## amorphous Si₃N₄ film surface with NH₂ and NH site densities of 4.3 and 4.3 nm⁻², respectively, reaction N-H* + Hf(MeCp)2Me2 → N-Hf(MeCp)2Me* + CH4 (Hf(MeCp)2Me2 = dimethylbis(methylcyclopentadienyl)hafnium) at a full inhibitor layer of acetylacetone (enol) (bound by Hacac + NH2* → C5H7O2* + NH3; 3.4 per nm²), less one molecule per cell,, 1.16 nm² periodic slab model
rev-vdW-DF2//r²SCAN+rVV10 results
remark: not checked against measurements; a spectator ligand has slipped on or left its metal; its edge-sharing tetrahedra may be unusually reactive; one patch of a glass that a learned potential made; the slab has a lower form
energy of the adsorbed products relative to the separated reactants: 1.26 eV

## IrO(Me-amd)* → Ir(Me-amd)* + O* on Ir(111), Me-amd: N,N'-dimethylacetamidinate
rev-vdW-DF2 results
remark: this method puts whole depositions too far uphill
energy change of the surface reaction, each species adsorbed on its own: 0.30 eV

## reaction Rh(Me-amd)(CO)* → Rh(CO)* + Me-amd* on Rh(111), Me-amd: N,N'-dimethylacetamidinate
RPBE//rev-vdW-DF2 results
remark: this method puts whole depositions too far uphill
energy change of the surface reaction, each species adsorbed on its own: 0.28 eV

## surface reaction NH₃(ads) + F(ads) → NH₂(ads) + HF(ads) on Mo(111)
RPBE//rev-vdW-DF2 results
remark: not checked against measurements
energy change of the surface reaction, each species adsorbed on its own: 1.00 eV

## Br–Si bond cleavage in adsorbed SiBr, leaving Br* and Si*, on tetragonal WSi₂(112) with Si termination
RPBE//rev-vdW-DF2 results
remark: not checked against measurements
energy change of the surface reaction, each species adsorbed on its own: -0.58 eV

## amorphous SiO₂ with 4.1 OH/nm², reaction O-H* + BuCCH → O-(BuCCH·H)* (BuCCH = 1-hexyne), 1.45 nm² periodic slab model
HSE06-D3(BJ)//r²SCAN+rVV10 results
remark: not checked against measurements; one patch of a glass that a learned potential made; the slab has a lower form
E(adsorbed products) − E(separated reactants), with the surface annealed: -1.80 eV

## the reaction cyclo[C(C(C)(CH3))CHCC(C)CHCH]* → cyclo[C(C(C)(CH2))CHCC(C)CHCH]* + H* on Ru(10-11)
rev-vdW-DF2 results
remark: not checked against measurements
energy change of the surface reaction, each species adsorbed on its own: 0.05 eV

## SiICH₃* → SiCH₃* + I* on the Si-terminated C54-TiSi₂(111) surface
rev-vdW-DF2 results
remark: not checked against measurements
energy change of the surface reaction, each species adsorbed on its own: -0.14 eV

## CH₃(ads) → CH₂(ads) + H(ads) on IrAl(110) with mixed Al/Ir termination
r²SCAN+rVV10//rev-vdW-DF2 results
remark: not checked against measurements
energy change of the surface reaction, each species adsorbed on its own: -0.17 eV

## cyclo[CH(SiCl)CHCHCHCH](a) → cyclo[CH(Si)CHCHCHCH](a) + Cl(a) step on a CoSi₂(111) slab with Si termination
rev-vdW-DF2 results
remark: not checked against measurements
energy change of the surface reaction, each species adsorbed on its own: 0.05 eV

## 2×2 Al adatom structure of clean AlN(000-1), reaction In(CH3)3(g) → In(CH3)2* + CH3* (dissociative adsorption; In(CH3)2 goes to the N rest atom and CH3 to the Al adatom) at an adatom and the nearest rest atom (bare Al and bare N), 1.00 nm² simulation cell
r²SCAN+rVV10 results
remark: not checked against measurements
best-site reaction energy, separated reactants to product (best of the sites found): -2.35 eV

## the reaction CH3O* → HCHO* + H* on W(110)
optB88-vdW//rev-vdW-DF2 results
remark: not checked against measurements
energy change of the surface reaction, each species adsorbed on its own: -0.25 eV

## dissociation of adsorbed cyclo[C(CCH)CCHCHCH] into cyclo[C(CC)CCHCHCH]* and H* on Al/Co-terminated CoAl(110)
RPBE//rev-vdW-DF2 results
remark: not checked against measurements
energy change of the surface reaction, each species adsorbed on its own: 0.23 eV

## hydroxylated (0001) surface of wurtzite ZnO with 5.6 bridging OH groups per nm², reaction aniline → NHPh* + H* (by N-H scission), 1.08 nm² periodic slab model
rev-vdW-DF2//r²SCAN+rVV10 results
remark: not checked against measurements; the polar slab has an unscreened field
energy of the adsorbed products relative to the separated reactants: -1.02 eV

## dissociation of adsorbed SiN(CH₃)₂ into adsorbed N(CH₃)₂ and Si on Co/Si-terminated CoSi(100)
optB88-vdW//rev-vdW-DF2 results
remark: not checked against measurements
energy change of the surface reaction, each species adsorbed on its own: -0.20 eV

## amorphous HfO₂ with 6.7 OH/nm², reaction O-H* + Hf(MeCp)2Me2 → O-Hf(MeCp)Me2* + MeCpH (Hf(MeCp)2Me2 = dimethylbis(methylcyclopentadienyl)hafnium) at a full inhibitor layer of bis(dimethylamino)dimethylsilane (bound by SiMe2(NMe2)2 + H* → SiC4H12N* + C2H7N; 1.7 per nm²), 1.19 nm² periodic slab model
rev-vdW-DF2//r²SCAN+rVV10 results
remark: not checked against measurements; a surface atom is drawn up, over an unknown barrier; one patch of a glass that a learned potential made
energy of the adsorbed products relative to the separated reactants: 2.06 eV
E(separated products) − E(separated reactants): 1.24 eV

## the reaction SiCl2N(CH3)2* → SiClN(CH3)2* + Cl* on Si-terminated TaSi2(10-12)
r²SCAN+rVV10//rev-vdW-DF2 results
remark: not checked against measurements
energy change of the surface reaction, each species adsorbed on its own: -0.24 eV

## the reaction Al(CH3)* → Al* + CH3* on Co(0001)
RPBE//rev-vdW-DF2 results
remark: this method puts whole depositions too far uphill
energy change of the surface reaction, each species adsorbed on its own: 1.08 eV

## otherwise H-covered Si(001)-2×1, with its top two layers of Ge, reaction Cl* + H* → HCl(g) (recombinative desorption) at neighbouring atoms of two dimers in one row (Ge-Cl and Ge-H), 2.36 nm² simulation cell
HSE06-D3(BJ)//r²SCAN+rVV10 with a ωB97M-V cluster correction results
remark: not checked against measurements
E_rxn to fully separated products: 2.51 eV
energy change of reaction up to the adsorbed products: 2.10 eV
E_des of the gaseous product: 0.41 eV

## Ti–ligand bond scission in Ti(N(CH₃)₂)Cl₂* giving TiCl₂* + N(CH₃)₂* over Al-terminated Al₃Ti(110)
RPBE//rev-vdW-DF2 results
remark: this method puts whole depositions too far uphill
energy change of the surface reaction, each species adsorbed on its own: 0.08 eV

## step in which adsorbed Al(CH₃)₃F and adsorbed RuF₄ react to give adsorbed Al(CH₃)₂F and adsorbed Ru(CH₃)F₄ on Al-terminated RuAl(100)
r²SCAN+rVV10//rev-vdW-DF2 results
remark: this method puts whole depositions too far uphill
energy change of the surface reaction, each species adsorbed on its own: 0.19 eV

## the reaction SiBr2Cl2* → SiBr2Cl* + Cl* on Si-terminated hexagonal MoSi2(10-11)
rev-vdW-DF2 results
remark: not checked against measurements; the surface itself rearranges
energy change of the surface reaction, each species adsorbed on its own: -0.91 eV

## reaction Al(acac)(CH3)* → Al(acac)* + CH3* on Cu(111), acac: acetylacetonate
RPBE//rev-vdW-DF2 results
remark: this method puts whole depositions too far uphill
energy change of the surface reaction, each species adsorbed on its own: 0.78 eV

## amorphous Ta₂O₅ with 4.7 OH/nm², reaction Hf(NMe2)4 → HfC8H24N4(H2)* (in which the surface's O-H bond parts, with what it took from the surface in brackets; Hf(NMe2)4 = tetrakis(dimethylamido)hafnium) at a full inhibitor layer of bis(dimethylamino)dimethylsilane (bound by SiMe2(NMe2)2 + H* → SiC4H12N* + C2H7N; 3.1 per nm²), less one molecule per cell,, 1.27 nm² periodic slab model
rev-vdW-DF2//r²SCAN+rVV10 results
remark: not checked against measurements; one patch of a glass that a learned potential made; the slab has a lower form
energy of the adsorbed products relative to the separated reactants: -1.31 eV